Computed values

| Formula | Space group | System | Method | Remark | Result |
|---|---|---|---|---|---|
| freestanding (101)-oriented rutile TiO2 (P42/mnm) film 6 cation layers thick | - | (2×1) cell, peroxide-type oxygen coverage of 2 added O per 50 Å² on each side | PBEsol on r²SCAN+rVV10 geometries | not checked against measurements; these methods wrongly put other TiO2 phases below rutile | total energy referenced to the bulk P42/mnm rutile phase and isolated O2 molecules (T = 0 K) 315.0 meV per cation |
| clean Si(001)-2×1 with rebonded SB steps | - | reaction AsH3(g) → AsH2* + H* (dissociative adsorption) at the two atoms of the upper terrace's last dimer (bare Si and bare Si), 4.73 nm² cell | HSE06-D3(BJ)//r²SCAN+rVV10 | not checked against measurements; the steps were kept buckled, though a level form with spins is lower in some methods | ΔE_ads before reaction (negative if bound) -1.01 eV; energy of the product relative to the separated reactants -2.49 eV |
| aqueous reaction HF + H3FO6Si4 (SMILES F[Si]12O[SiH]3O[SiH](O[SiH](O3)O1)O2) → H4F2O6Si4 (SMILES O[SiH]1O[SiH]2O[SiH](O1)O[Si](F)(F)O2) | - | purely implicit solvation in pure water, undissociated molecules at 1 M | LC-ωPBE-D3(BJ)/SMD//B3LYP-D4 | checked against only a few measurements; the continuum hydrates HF too weakly | reaction Gibbs energy Δ_rG at 25 °C -77.5 kJ/mol |
| an isolated pair of neutral Cu and Se atoms | - | lowest electronic state found, relative to the separate atoms | scalar-relativistic Hartree-Fock | not checked against measurements | energy relative to the separated atoms at R = 0.25 Å 10064.2 eV; energy relative to the separated atoms at R = 0.3 Å 6648.7 eV; energy relative to the separated atoms at R = 0.35 Å 4391.0 eV; energy relative to the separated atoms at R = 0.4 Å 2997.5 eV; energy relative to the separated atoms at R = 0.45 Å 2132.6 eV; energy relative to the separated atoms at R = 0.5 Å 1567.0 eV |
| elementary step Ta(NH)Cl4* → TaNCl4* + H* on the N-terminated (10-11) surface of ε-phase TaN | - | - | harmonic transition-state theory on rev-vdW-DF2 | this method missed its lab check on barriers; the barrier may be far too high, as the path may not begin at the reactant's lowest pose | log10 of the site-normalized backward rate constant in s⁻¹ at unit coverages, 300 °C -2.2 |
| zinc-blende gallium arsenide | F-43m, No. 216 | La atom occupying a Ga lattice site, charge q = 0, with off-site relaxation of La | r²SCAN + T-matrix and Boltzmann transport | this method missed its lab check; rough, as an atom is too loosely held to be harmonic | phonon thermal conductivity at room temperature and a defect density of 1 × 10¹⁷ cm⁻³ 42.3 W/m-K; phonon thermal conductivity at room temperature and a defect density of 1 × 10¹⁸ cm⁻³ 40.6 W/m-K; k_L (300 K, defect conc. 1e19 cm⁻³) 32.9 W/m-K; κ_ph (T = 300 K, N_def = 1 × 10²⁰ cm⁻³) 16.5 W/m-K; 300 K lattice thermal conductivity at a defect density of 1E21 cm-3 5.57 W/m-K |
| Si monovacancy on the mixed Si–V termination of C40-type VSi2(0001) | - | ideal bulk termination | DFT (PBEsol) | the same calculation in r2SCAN missed its lab check on pure metals' adatoms; its lowest form is V vacancy plus V on Si's site; uses lower magnetic states in which it wasn't relaxed; this ideal face wouldn't be stable in equilibrium | migration energy barrier ΔE_m for the faster of two perpendicular axes in the surface plane 0.63 eV; activation energy of diffusion, formation plus migration (along the faster of two perpendicular surface axes, stoichiometric crystal at 300 °C) 1.58 eV; migration barrier counted from the lowest metastable state on its path (along the faster of two perpendicular surface axes) 0.48 eV; barrier height for defect migration along the slower of two perpendicular surface axes 1.08 eV; activation energy of diffusion, formation plus migration (along the slower of two perpendicular surface axes, stoichiometric crystal at 300 °C) 2.03 eV; migration barrier counted from the lowest metastable state on its path (along the slower of two perpendicular surface axes) 0.93 eV |
| amorphous In-Ga-Zn oxide (In:Ga:Zn = 2:1:2) | - | In atom (with a share of the trapped electrons; neighbours O at 2.13, 2.21, 2.24, 2.26 and 2.33 Å; nearest metal In at 2.81 Å; 2.71 Å from the defect) at interstitial H (charge -1; as a hydroxyl; nearest metals Ga at 2.3 Å, In at 2.4 Å, Zn at 2.7 Å, In at 2.7 Å and Zn at 2.8 Å) | LAK on r²SCAN geometries | such values missed their lab check, which had only other elements; a learned potential made the glass; it may ionize in a larger cell; metals trap two of the electrons, and in HSE06 such forms are almost never as stable as charge +1 | indium-115 quadrupolar coupling C_Q -237 MHz; η_Q 0.86 |
| MoH2* → MoH* + H* on the Mo/N-terminated β-Mo2N(001) surface | - | - | rev-vdW-DF2 | this method puts whole depositions too far uphill | reaction energy with each species adsorbed separately 0.48 eV |
| Al(111) with 0.9 H per nm² on its terrace | - | etch step *AlH2 + *H → AlH3(g) (the Al is an adatom, and takes H from the terrace), 1.10 nm² cell | r²SCAN+rVV10 | the saddle may be that of another motion | interatomic Al-H distance in the activated complex (bond made by the reaction) 2.83 Å; Al–H separation at the saddle point (shortest of 3 bonds broken in the reaction) 1.63 Å; Al–H separation at the saddle point (longest of 3 bonds broken in the reaction) 3.34 Å; lower bound on the magnitude of the transition-state imaginary frequency 85 cm-1 |
| Σ3 [1-10]((11-1)/(-1-15)) asymmetric tilt GB of fcc Au | - | - | RPBE | the same calculation in r2SCAN missed its lab check; a lower structure may exist | grain boundary energy per unit area 0.244 J/m2 |
| HfI3 | P63/mcm | r2SCAN structure | HSE06 hybrid DFT | without dispersion, so weakly bound layers or chains may lie too far apart; this method found a gap on its coarse mesh, which may be false | ballistic conductance per unit area across the (0001) plane 0.155 ×10¹⁵ S/m²; ballistic conductance per unit area across the (10-10) plane 0.00758 ×10¹⁵ S/m²; ballistic conductance per unit area across the (11-20) plane 0.00742 ×10¹⁵ S/m²; ballistic conductance per unit area across the (10-11) plane 0.111 ×10¹⁵ S/m² |
| the reaction CH2C(O)CC(CH)O* → CH2C(O)CC(C)O* + H* on Mo(110) | - | - | optB88-vdW//rev-vdW-DF2 | not checked against measurements | reaction energy with each species adsorbed separately -0.36 eV |
| Si dangling bond bonded to two C atoms and one N atom near the interface between nitrided SiO2 and 4H-SiC(11-20) | - | 0.6 Å into the 4H-SiC from interface 2, total charge 0, reaction: Si• + H2O → Si-OH + H | r²SCAN+rVV10 | one path at one site in one model; the bonds that change differ from those named; an end point may not be fully relaxed; the reactants have a lower arrangement; not checked against measurements | ΔE‡ (forward) 0.83 eV; E_FS − E_IS 0.04 eV |
| the aqueous equilibrium [GaF2(H2O)4]⁺ + F⁻ ⇌ [GaF3(H2O)3] + H2O | - | - | ωB97M-V/SMD//B3LYP-D4 with 12 explicit outer waters plus a DLPNO-CCSD(T) correction found without them | the same calculation in ωB97M-V/SMD missed its lab check; the method's mean absolute error on like measurements is 2.3 log units | log10 of the complex formation constant at 25 °C 5.1 |
| hydroxylated monoclinic ZrO2 (-111) surface with a bridging OH density of 4.5 nm⁻² | - | reaction O-H* + Zr(NMe2)4 → O-Zr(NMe2)3* + HNMe2 (Zr(NMe2)4 = tetrakis(dimethylamido)zirconium) at a full inhibitor layer of (dimethylamino)trimethylsilane (bound by SiMe3(NMe2) + H* → SiC3H9* + C2H7N; 3.0 per nm²), less one molecule per cell,, 1.33 nm² periodic slab model | ωB97M-V//r²SCAN+rVV10 | not checked against measurements; a higher saddle may lie on the way; an unconfirmed saddle | transition-state energy referenced to the reactants at infinite separation -0.95 eV; activation barrier from the adsorbed state 0.53 eV; TS energy on the inhibited surface relative to that on the uninhibited surface, each at its best site 1.76 eV |
| the reaction CH3C(CH)CH3* → CH3C(C)CH3* + H* on Al-terminated γ-TiAl(110) | - | - | RPBE//rev-vdW-DF2 | not checked against measurements | reaction energy with each species adsorbed separately -0.38 eV |
| Al2O3/Al0.25Ga0.75N(0001) interface | - | O atom (bonded to 2 Al at 1.69 to 1.73 Å with an angle of 120°; 3.4 Å from the defect's centre; 4.9 Å into the amorphous Al2O3 from the interface at the Ga face (0001) of Al0.25Ga0.75N) at an O vacancy (charge 0; 3.9 Å into the amorphous Al2O3 from the interface at the N face (000-1) of Al0.25Ga0.75N) in a stack | HSE06 hybrid DFT | one small model of the interface; the glass has partly ordered | ground-state IAO charge of O -0.96 e |
| amorphous InGaZnO4 (a-InGaZnO4) | - | O atom (bonded to 2 Ga and 1 Zn; 3.84 Å from the defect) at an O vacancy holding two H (charge +2; as one H on metal and a hydroxyl; the missing O was bonded to 2 Ga and 1 Zn; nearest metals Ga at 1.8 Å, Ga at 1.9 Å, Zn at 2.5 Å, Zn at 3.9 Å and Ga at 3.9 Å) | r2SCAN meta-GGA | such values missed their lab check; a learned potential made the glass | oxygen-17 quadrupolar coupling C_Q 4.59 MHz; η_Q 0.87 |
| N on O's site with added H near the interface of amorphous Al2O3 on amorphous InGaZn4O7 | - | 6.4 Å into the amorphous InGaZn4O7 from interface 1 | HSE06 hybrid DFT | one site in one model; a metastable level; includes a wider rearrangement of the stack; its depth differs with its charge; this method missed its lab check | ε(+3/+2) − E_VBM, a-InGaZn4O7 1.38 eV |
| a regular Si-Si bond near the interface of SiO2 on Si(001) | - | 0.2 Å into the amorphous SiO2 from interface 2, total charge 0, reaction: Si-Si + H2O → Si-OH + H-Si | r2SCAN meta-GGA | one path at one site in one model; the bonds that change differ from those named; an end point may not be fully relaxed; only H's modes are counted; not checked against measurements | vibrational zero-point term in the forward activation barrier for ¹H -0.179 eV; zero-point energy correction to the forward activation energy, with deuterium -0.127 eV; ΔZPE of the reverse barrier with hydrogen -0.108 eV; zero-point energy correction to the reverse barrier for deuterium -0.077 eV; zero-point energy of the products minus that of the reactants, with hydrogen -0.071 eV; ZPE correction to the reaction energy (D) -0.050 eV |
| SiOH adsorption on Ru/Si-terminated CsCl-type RuSi(110) | - | - | r²SCAN+rVV10//rev-vdW-DF2 | the same calculation in rev-vdW-DF2 missed its lab check | formation energy referenced to gas-phase H2O, SiH4 and H2 -1.60 eV |
| N at the Σ5 (210)[001] symmetric tilt grain boundary in fcc Cu | - | interstitial, 7.0 solute atoms per nm² | LAK + Landauer transport | the same calculation in r2SCAN missed its lab check on pure metals' clean boundaries | Δγ_GB (specific resistance change from the clean GB) 1.36 fΩ m²; AR 1.51 fΩ m²; average reflection probability R 63.5 %; Landauer conductance per unit cross-sectional area 0.4215 ×10¹⁵ S/m² |
| PF3 adsorbed on Si-terminated NiSi2(111) | - | - | detailed balance with unit sticking on optB88-vdW//rev-vdW-DF2 | the same calculation in rev-vdW-DF2 missed its lab check on binding energies | log10 of the thermal desorption rate constant k_des in s⁻¹ at 200 °C 12.3; log10 of the thermal desorption rate constant k_des in s⁻¹ at 300 °C 12.7; log10 of the thermal desorption rate constant k_des in s⁻¹ at 400 °C 13.0 |
| ZrB2 | P6/mmm | Ni on Zr's site | r2SCAN meta-GGA | not checked against measurements; may not be converged with the cell's size | Ni impurity formation energy, referenced to bulk Ni and bulk Zr 4.60 eV |
| regular O atom near the a-Al2O3/a-In3GaZn2O8 interface | - | 0.6 Å into the amorphous In3GaZn2O8 from interface 2, total charge +1, reaction: O-H → H on another O, sought towards the channel's middle | r2SCAN meta-GGA | one path at one site in one model; not checked against measurements | ΔE‡ (forward) 0.21 eV; barrier height for the reverse reaction 0.57 eV; E_FS − E_IS -0.35 eV |
| Al(CH3CH(CH2)CH3)_ads + H_ads → Al_ads + CH3CH(CH3)CH3_ads on an IrAl(110) slab with a mixed Al/Ir top layer | - | - | rev-vdW-DF2 | this method missed its lab check | activation energy E_a (reference: reactants adsorbed separately) 1.82 eV |
| clean RuAl(110) | - | surface Ru atom (bonded to 6 Al and 4 Ru, and to C and S of the adsorbate; 0.2 Å above the adsorbate-free surface's top heavy atom) beside reacted thiophene (rearranged), areal coverage of 1.00 per square nanometer | RPBE ΔSCF on r²SCAN+rVV10 geometries | its lab check passed, but had no case like this; other products may be lower | ΔE_B(Ru 3d5/2) relative to the substrate line 0.61 eV |
| Σ27 (115)[1-10] symmetric tilt grain boundary in CsCl-type NiAl | - | - | r2SCAN meta-GGA | not checked against measurements | grain boundary energy per unit area 1.198 J/m2; excess volume per unit interface area 0.34 Å |
| isolated neutral Lu–Pt diatomic system | - | energies in the center-of-mass system, collision at zero impact parameter, lowest state found | scalar-relativistic r²SCAN | not checked against measurements; lacks spin-orbit coupling, which matters here | turning-point distance for a collision energy of 1 eV 1.758 Å; turning-point distance for a collision energy of 3 eV 1.710 Å; turning-point distance for a collision energy of 10 eV 1.599 Å; turning-point distance for a collision energy of 30 eV 1.431 Å; turning-point distance for a collision energy of 100 eV 1.202 Å |
| clean W(110) surface | - | reaction [CHO2]* + HfCp(NMe2)3 → NMe2* + [CHO2]Hf(C5H5)(NMe2)2* (HfCp(NMe2)3 = (cyclopentadienyl)tris(dimethylamido)hafnium) at a full inhibitor layer of HCOOH (bound by HCOOH → CHO2* + ½ H2; 7.4 per nm²), supercell area 1.48 nm², p_gas = 10 Pa | transition-state theory on optB88-vdW//r²SCAN+rVV10 | not checked against measurements; from a constrained structure, not a true saddle; the final products' energy is unknown; with estimated vibrations | log10 of the net turnover frequency in s⁻¹ at 150 °C, neglecting competing reactions -55.3; log10 of the net turnover frequency in s⁻¹ at 250 °C, neglecting competing reactions -46.1; log10 of the net turnover frequency in s⁻¹ at 350 °C, neglecting competing reactions -39.8 |
| splitting of a free SiF2Cl molecule into neutral SiF2 and Cl fragments | - | - | ωB97M-V//ωB97X-D3(BJ) | not checked against measurements | BDE(0 K) 2.47 eV |